DFT results

Compound & Space group & System & Method & Remark & Result \\
\hline
In₃Ir & Cmcm & neutral vacant In site (3-fold site), 24-atom host supercell & HSE06 hybrid DFT & - & density of states N(E) averaged over approximately EF ± 0.4 eV 0.349 states/eV per atom \\
NiPd₂F₈ & C2/m & (100) surface plane, 4.5 Å thick & HSE06 hybrid DFT & not the ground state; doubtful & net magnetic moment μ 0.18 μ_B/atom \\
Al₂YbSi₂ & P3̄m1 & (112̄0) surface plane, 8.3 Å thick & r2SCAN meta-GGA & - & work function φ 3.73 eV \\
PdRb₂N₂O₄Cl₂ & Cmce & - & HSE06 hybrid DFT & - & theoretical lowest direct band-gap energy E_dir 3.639 eV \\
WV₂Si₆ & C222 & (001) surface plane, 12.7 Å thick & optB86b-vdW & - & work function φ 4.25 eV \\
CoPd₂K₂S₄ & Fmmm & - & DFT (PBEsol) & without LO-TO splitting & highest optical phonon frequency at Γ 372 cm-1 \\
Co2CuAl2 & I4/mmm & neutral Cu vacancy, 25-atom cell, from the pure elements & TM & doubtful: it includes the strain energy of another functional's geometry & formation enthalpy 0.68 eV \\
Ni₆Pt₄YLa & Immm & - & DFT (PBEsol) & - & net magnetic moment μ 0.14 μ_B/atom \\
Fe₃MnSi₈ & P4/mmm & - & r2SCAN meta-GGA & doubtful: the cell isn't fully relaxed & density of states N(E) averaged over approximately EF ± 0.4 eV 0.360 states/eV per atom; near-EF spin polarization 6.16 %; largest on-site spin moment 0.640 μ_B \\
Cu₃CaO₄ & Cmmm & Ba-for-Ca substitution, site fraction 1/4 & r2SCAN+D3(BJ) & - & energy of substitution 0.90 eV \\
In₂Pt₂Sr & P2₁/m & - & vdW-DF-cx & - & density of states N(E) averaged over approximately EF ± 0.4 eV 0.471 states/eV per atom \\
Nb₃Ta₂Te₄ & Cm & - & MACE-MPA-0 (machine-learned potential) & doubtful: the cell and its end members may not have kept one structure & energy relative to the composition-weighted average of Nb₅Te₄ and Ta₅Te₄ in their I4/m forms 10.99 meV per atom \\
Zn₂BeMgTe₄ & P3m1 & neutral vacant Zn site (site 2 of 2), 32-atom host supercell & HSE06 hybrid DFT & - & theoretical widest DOS gap near the Fermi level EF 2.417 eV; theoretical occupied-unoccupied gap 0.000 eV \\
Al₂PtRh & P4/mmm & - & r2SCAN meta-GGA & - & density of states N(E) averaged over approximately EF ± 0.4 eV 0.284 states/eV per atom; isotropic shear modulus μ (Hill approximation) 97.70 GPa; E_VRH 254.2 GPa; ν (Hill average) 0.301; aggregate compressional wave velocity VP 5.692 km/s; vt (polycrystal) 3.037 km/s \\
RuNbO4 & I41md & (110) surface, 9.6 Å film & HSE06 hybrid DFT & doubtful & electron affinity 6.20 eV \\
CoIr₄ & - & slab model of the (0001) surface, ~11 Å thick ({111} of the parent cubic lattice), outermost Ir replaced by Pt & HSE06 hybrid DFT & - & net magnetic moment μ 0.07 μ_B/atom \\
half-Heusler IrTiAs & - & - & r2SCAN+SOC & - & hole conductivity effective mass (directional harmonic mean) 0.365 mₑ \\
PtTaGe & P2₁/m & - & DFT (PBEsol) & - & density of states N(E) averaged over approximately EF ± 0.4 eV 0.370 states/eV per atom; isotropic shear modulus μ (Hill approximation) 78.62 GPa; E_VRH 208.5 GPa; ν (Hill average) 0.326; aggregate compressional wave velocity VP 4.417 km/s; vt (polycrystal) 2.245 km/s \\
Fe₂CsSbP & Cmcm & - & HSE06 hybrid DFT & doubtful: it includes the strain energy of another functional's geometry & energy relative to the composition-weighted average of CsFe₂P₂ and CsFe₂Sb₂ in their I4/mmm forms -14.61 meV per atom \\
Pb₆Se₅ & C2/m & - & MACE-MPA-0 (machine-learned potential) & - & ΔEf -0.43 eV/atom \\
ScPdAu4 & - & (010) film, about 9 Å thick (on the ordered crystal's own axes) & r2SCAN meta-GGA & - & work function φ 4.87 eV \\
Np2Se5 & P42/nmc & - & TASK & - & density of states N(E) averaged over approximately EF ± 0.4 eV 0.757 states/eV per atom; near-EF spin polarization 83.37 % \\
Pd₂LuSi & Pnma & (100) surface plane, 7.1 Å thick & DFT (PBEsol) & - & surface energy γ 1.96 J/m2 \\
Mo₂Ti₃Si₃C₈ & P3m1 & - & PET-OMAD-S (machine-learned potential) & - & elastic stiffness c44 37.67 GPa; ν (Hill average) 0.344 \\